Task: estimate the HSE result for the germanium-iron pair (Ge_Ga–Fe_Ga) in monoclinic gallium(III) oxide (charge +1, spin 5/2, on the Ga site with 4 O at a mean 1.84 Å and the Ga site with 6 O at a mean 2.00 Å, about C1 symmetry, nucleus: O with 3 Ga at 1.87 to 2.09 Å and 1 Fe at 2.05 Å, 2.05 Å from the atom with the most spin).
Answer: oxygen-17 hyperfine interaction tensor eigenvalue closest to zero -6.96 MHz, oxygen-17 hyperfine interaction tensor eigenvalue with the middle absolute value -7.25 MHz, ¹⁷O HFC principal value Aii (greatest in magnitude) -15.7 MHz and core correction A1c to the ¹⁷O Fermi-contact hyperfine coupling 2.32 MHz

Q: What does HSE give for Al on Si's site next to interstitial Li in alpha-quartz SiO2 (space group P3221) (charge -1, spin 1/2, about C1 symmetry, nucleus: O with 2 Si at 1.66 to 1.73 Å and 1 Li at 1.83 Å, 1.73 Å from the atom with the most spin) (remark: this charge is never the stable one)?
A: The oxygen-17 hyperfine interaction tensor eigenvalue closest to zero is -127 MHz, the oxygen-17 hyperfine interaction tensor eigenvalue with the middle absolute value is -129 MHz, the ¹⁷O HFC principal value Aii (greatest in magnitude) is -218 MHz and the core correction A1c to the ¹⁷O Fermi-contact hyperfine coupling is 21.5 MHz.

Q: What does HSE give for the yttrium-magnesium pair (Y_Zr–Mg_Zr) in monoclinic zirconium dioxide (space group P21/c) (charge 0, spin 1/2, about C1 symmetry, nucleus: O with 1 O at 1.32 Å, 1 Mg at 2.30 Å and 1 Zr at 2.32 Å, with the most spin)?
A: The oxygen-17 hyperfine interaction tensor eigenvalue closest to zero is 39.0 MHz, the oxygen-17 hyperfine interaction tensor eigenvalue with the middle absolute value is 42.5 MHz, the ¹⁷O HFC principal value Aii (greatest in magnitude) is -207 MHz and the core correction A1c to the ¹⁷O Fermi-contact hyperfine coupling is 67.8 MHz.

Task: estimate the HSE result for the zirconium-carbon pair (Zr_Al–C_Al) in corundum (aluminum oxide) (charge +1, spin 1/2, about C3 symmetry, nucleus: O with 1 C at 1.39 Å and 3 Al at 1.96 to 2.21 Å, 1.39 Å from the atom with the most spin, mean of 3 alike) (remark: this charge is never the stable one).
Answer: oxygen-17 hyperfine interaction tensor eigenvalue closest to zero -22.1 MHz, oxygen-17 hyperfine interaction tensor eigenvalue with the middle absolute value -24.4 MHz, ¹⁷O HFC principal value Aii (greatest in magnitude) -61.4 MHz and core correction A1c to the ¹⁷O Fermi-contact hyperfine coupling 7.29 MHz